{"compound": "Ag₂CdSiSeS₃", "space_group": "Cm", "method": "perturbation theory (r2SCAN)", "electronic permittivity, as AMSET was given it": 6.2}